DFT results

crystal  case  method  remark  defect level (+3/0) above EV of 4H-SiC [eV]
H-decorated V_Si near the SiO2/polar-face 4H-SiC interface  0.7 Å into the 4H-SiC from interface 1, the Si face, (0001), of 4H-SiC against SiO2  HSE06  one site in one model; the passivant doesn't stay bonded at the defect; the defect moves or rebonds away from this site; includes a wider rearrangement of the stack; its depth differs with its charge; this method missed its lab check  0.98